DFT results

DFT (r2SCAN) predicts that a neutral O vacancy in Ca6MoO8 [Fm-3m] (O-rich) has a formation enthalpy of 5.94 eV.